GaAlO₃ (R32, no. 155) by r²SCAN -> a 4.882 angstrom, c-axis lattice parameter 13.22 angstrom
SnSiC₂ (P3m1, no. 156) by GGA-PBEsol -> a 3.320 angstrom, c-axis lattice parameter 16.41 angstrom
SnSiGe₂ (P-4m2, no. 115), substitutional boron impurity at the silicon site (B_{Si}), 25% B by r²SCAN -> a 4.009 angstrom, c-axis lattice parameter 5.867 angstrom, mean distance between the dopant and its 4 nearest neighbours 2.188 angstrom, relative change in volume per atom -4.814 %
Mg2SnGeO6 (R3), In substituting for Mg (site 2 of 2), 1 in 8 by GGA-PBEsol -> a 5.188 angstrom, c-axis lattice parameter 13.96 angstrom, mean distance between the dopant and its 6 nearest neighbours 2.188 angstrom, relative change in volume per atom 2.901 %